At the PET-OMat-S (machine-learned potential) level, the nickel palladium zinc arsenide NiPdZn2As2 (#115) (ε_[100] = -1.5%, uniaxial) shows a mean atomic volume of 16.5 Å³ per atom.
At the WC level, BeZnTe2 (P-4m2) shows a mean atomic volume of 24.8 Å³ per atom.